Computed values

Within PBEsol ΔSCF on r²SCAN+rVV10 geometries, a surface Pt atom (bonded to 9 Pt, and to C of the adsorbate; 0.2 Å above the adsorbate-free surface's top heavy atom; one of 2 alike) beside the adsorbed product of the step Et* → CH2=CH2* + H* (earlier: Et is adsorbed alone) on bare Pt(111) (coverage 0.94 per nm²) (remark: the program warned about the relaxation's electronic state; the product may have lower forms) is found to have a Pt 4f7/2 BE (vs. E_F, one-point calibration to experiment) of 71.30 eV and a Pt 4f7/2 CLS relative to the substrate component of 0.24 eV.